Simulation summary

HSE predicts that the (11-20) surface of hcp Au (P63/mmc) (8.5 Å film) (remark: doubtful) has a D(E) averaged from about 0.2 eV below to about 0.2 eV above E_F of 0.157 states/eV per atom. rMS-RPBEl gives a (100) surface slab of CoSe₂ (about 9 Å thick, with tellurium in place of the outermost selenium) a work function Φ of 4.5 eV.